First-principles data

crystal  space group  case  method  onset of the high-absorption region (α ≥ 10/μm) [eV]  reflectance at 589 nm [%]  real refractive index (589 nm)  extinction coefficient at 589 nm  real refractive index (193 nm)  extinction coefficient at 193 nm
Al₂BiLaO₆  P3̄m1, no. 164  keeping the LaYAl₂O₆ lattice  evGW0@r2SCAN  5.501  11.50  2.026  0.000  2.518  0.522
Y₂SiCrO₈  I4̄, no. 82  at 4 GPa  revPBE0  2.952  15.59  2.305  0.000  1.743  0.606
AlB₄N₃P₂  R3m, no. 160  -  evGW@r2SCAN  5.381  18.15  2.484  0.000  3.396  0.663
NiPtTi₂Si₂  R3m, no. 160  under uniaxial strain of -1.2% in the [112̄0] direction  HSE06  1.966  50.58  5.744  1.003  1.875  2.213